{"formula": "AlSbF6", "sg": "C2/m", "xc": "SevenNet-0 (machine-learned potential)", "remark": "without LO-TO splitting", "ω_max(Γ) [cm^-1]": 562}
{"formula": "Cd2Ge2P3Sb", "sg": "C2", "xc": "r²SCAN", "electron effective mass [m0]": 0.07}
{"formula": "Cs2SnBrCl3I2", "sg": "Fmm2", "case": "(100) biaxial strain, ε = +3%", "xc": "PBEsol", "energy difference ΔE with respect to the unstrained lattice [meV/atom]": 2.324, "mean biaxial stress (tension positive) [GPa]": 0.329}
{"formula": "CoPtB2", "sg": "Amm2", "xc": "HSE06", "lowest optical phonon frequency at Γ (imaginary shown as negative) [cm^-1]": 177.0}